Calculations on N on Si's site in diamond cubic Si (space group Fd-3m) with r2SCAN meta-GGA yield a shortest N–Si separation, defect charge 0 of 1.87 Å, a N off-site displacement, q = 0 of 0.46 Å, a shortest N–Si separation, defect charge -1 of 1.85 Å and a N off-site displacement, q = -1 of 0.56 Å.